## AlO2SY (P4mm, No. 99)
TASK results
average electron effective mass: 0.56 m_e

## I2Mn (C2/m, No. 12), on the lattice of MnAt2
rVV10 results
remark: doubtful
average electron effective mass: 1.60 m_e

## Cs4CdZnSi2 (C2/m)
DFT (PBEsol) results
average electron effective mass: 0.37 m_e

## Ca2O6WZn (Fm-3m, No. 225)
r2SCAN meta-GGA results
remark: doubtful
average electron effective mass: 1.77 m_e

## ordered Ba2SiN2BrI0.5Cl0.5 (P1, No. 1)
r2SCAN meta-GGA results
average electron effective mass: 0.47 m_e

## Br6MgSbTl (P-31c, No. 163)
MS2 results
remark: doubtful
average electron effective mass: 0.76 m_e

## C22H18O2 (P-1, No. 2), at 4 GPa
rVV10 results
remark: doubtful
average electron effective mass: 4.05 m_e

## C6H6In2F2O4 (P-1, No. 2), at 0.5 GPa
r2SCAN+D3(BJ) results
average electron effective mass: 0.94 m_e